First-principles data

formula & case & method & remark & result \\
\hline
a 4-atom In cluster on α-cristobalite SiO2(101) with 2.4 OSiMe3 and 2.4 OH per nm² & lowest form found, unreacted with the surface & rev-vdW-DF2 & the same calculation in r2SCAN+rVV10 missed its lab check; an atom lies within the surface; may include a change of the surface itself; includes the cost of raising sunken adatoms to the surface & binding energy per atom relative to isolated adatoms (positive = bound) 0.80 eV; adatom detachment energy (one atom, final state an isolated adatom) 1.39 eV \\
a 3-atom W cluster on Ge(100)-(2×1), with one H on each dimer atom & lowest form found, including any reaction with the surface & DFT (PBEsol) & the same calculation in r2SCAN+rVV10 missed its lab check; an atom lies within the surface; may include a change of the surface itself; it reacts with the surface, and a lower structure may well be missing & binding energy per atom relative to isolated adatoms (positive = bound) 0.62 eV \\
Sb_2 cluster on the clean GaAs(110) surface & lowest form found, unreacted with the surface & r2SCAN+rVV10 & this method missed its lab check & binding energy per atom relative to isolated adatoms (positive = bound) 0.43 eV; adatom detachment energy (one atom, final state an isolated adatom) 0.86 eV; E$_b$ = (E$_{slab}$ + n E$_{atom}$ − E$_{cluster}$/slab)/n 2.33 eV \\
a 4-atom Co cluster on Si(111), with one CH3 on each top Si atom & lowest form found, unreacted with the surface & r2SCAN+rVV10 & this method missed its lab check; may include a change of the surface itself; an atom lies within the surface; the lowest form lies wholly beneath the top layer; its magnetic state differs between methods; the flat form isn't level & binding energy per atom relative to isolated adatoms (positive = bound) 0.54 eV; adatom detachment energy (one atom, final state an isolated adatom) 1.03 eV; E$_b$ = (E$_{slab}$ + n E$_{atom}$ − E$_{cluster}$/slab)/n 3.81 eV; energy to split into supported clusters of 2 and 2 atoms 1.45 eV \\
Co_4 cluster on the clean GaN(10$\bar{1}$0) surface & lowest form found, unreacted with the surface & rev-vdW-DF2 & the same calculation in r2SCAN+rVV10 missed its lab check; the intact adatom is only metastable; the flat form isn't level & binding energy per atom relative to isolated adatoms (positive = bound) 0.87 eV; adatom detachment energy (one atom, final state an isolated adatom) 0.94 eV \\
Au_n (n = 3) on bare rutile-phase TiO$_2$(110) & lowest form found, unreacted with the surface & rev-vdW-DF2 & the same calculation in r2SCAN+rVV10 missed its lab check; depends on the slab's thickness & binding energy per atom relative to isolated adatoms (positive = bound) 1.28 eV; adatom detachment energy (one atom, final state an isolated adatom) 1.33 eV; excess energy per atom relative to the bulk metal 1.33 eV; E$_b$ = (E$_{slab}$ + n E$_{atom}$ − E$_{cluster}$/slab)/n 2.04 eV \\
adsorbed zinc cluster of 4 atoms on single-layer MoSe$_2$ & lowest form found, unreacted with the surface & r2SCAN+rVV10 & this method missed its lab check & binding energy per atom relative to isolated adatoms (positive = bound) 0.32 eV; adatom detachment energy (one atom, final state an isolated adatom) 0.46 eV; excess energy per atom relative to the bulk metal 1.17 eV; E$_b$ = (E$_{slab}$ + n E$_{atom}$ − E$_{cluster}$/slab)/n 0.52 eV; energy to split into supported clusters of 2 and 2 atoms 0.80 eV \\
W_2 cluster on the clean InP(110) surface & lowest form found, including any reaction with the surface & rev-vdW-DF2 & the same calculation in r2SCAN+rVV10 missed its lab check; an atom lies within the surface; the lowest form lies wholly beneath the top layer; it reacts with the surface, and a lower structure may well be missing & binding energy per atom relative to isolated adatoms (positive = bound) 0.46 eV; excess energy per atom relative to the bulk metal 1.96 eV \\
2-atom Ta nanocluster on the clean (10$\bar{1}$0) face of wurtzite-type ZnO & lowest form found, including any reaction with the surface & HSE06+D3(BJ)//r2SCAN+rVV10 & the same calculation in r2SCAN+rVV10 missed its lab check; may include a change of the surface itself; it reacts with the surface, and a lower structure may well be missing; the program warned about an electronic state & binding energy per atom relative to isolated adatoms (positive = bound) 0.16 eV \\
Mg_5 cluster on an h-BN monolayer & lowest form found, unreacted with the surface & r2SCAN+rVV10 & this method missed its lab check; a larger cell may hold a lower, longer shape & binding energy per atom relative to isolated adatoms (positive = bound) 0.41 eV; adatom detachment energy (one atom, final state an isolated adatom) 0.44 eV; excess energy per atom relative to the bulk metal 1.27 eV; E$_b$ = (E$_{slab}$ + n E$_{atom}$ − E$_{cluster}$/slab)/n 0.55 eV; energy to split into supported clusters of 3 and 2 atoms 1.25 eV \\
adsorbed ruthenium cluster of 4 atoms on clean monoclinic WO$_3$(001) & lowest form found, unreacted with the surface & DFT (PBEsol) & the same calculation in r2SCAN+rVV10 missed its lab check; the flat form isn't level & binding energy per atom relative to isolated adatoms (positive = bound) 1.07 eV; excess energy per atom relative to the bulk metal 2.31 eV; E$_b$ = (E$_{slab}$ + n E$_{atom}$ − E$_{cluster}$/slab)/n 5.46 eV; energy to split into supported clusters of 2 and 2 atoms 1.86 eV \\
a 5-atom Pd cluster on TiN(111), with a full layer of F in the places of the next N & lowest form found, unreacted with the surface & r2SCAN+rVV10 & this method missed its lab check; rests on an intact structure that is metastable against reacting with the surface; an idealized termination & binding energy per atom relative to isolated adatoms (positive = bound) 1.11 eV; adatom detachment energy (one atom, final state an isolated adatom) 1.54 eV; E$_b$ = (E$_{slab}$ + n E$_{atom}$ − E$_{cluster}$/slab)/n 2.22 eV; energy to split into supported clusters of 3 and 2 atoms 3.86 eV \\